DFT results

- β-silicon nitride (space group P63/m, hexagonal), iron atom occupying a silicon lattice site (FeSi), charge 0, spin 2, about Cs symmetry, nucleus: N with 2 Si at 1.73 to 1.74 Å and 1 Fe at 1.81 Å, 1.81 Å from the atom with the most spin: DD-PBE0 on HSE06 geometries (remark: the ground state is unsure; the sign means little, as η is near 1) ¹⁴N nuclear quadrupole coupling constant 3.12 MHz